Simulation summary

Within DFT (PBEsol), AgSnBi (Fddd) is found to have a density of 9.868 g/cm³, a mean distance to the nearest neighbour of 2.956 Å, a lattice constant a of 5.725 Å, a lattice constant b of 9.773 Å, a lattice constant c of 20.96 Å and a mean distance from the Ag site to its 10 nearest neighbours of 3.012 Å.